PBEsol gives the neutral Cl vacancy (V(Cl)) in cesium uranyl tetrachloride (space group C2/m, no. 12) (36-atom supercell, referenced to the pure elements) an E_form of 2.66 eV.
HSE06 gives the (11-20) surface of Mg4Pd3Au (space group R-3m, no. 166) (thickness t = 4.5 Å) a computed band gap Eg of 0.00 eV.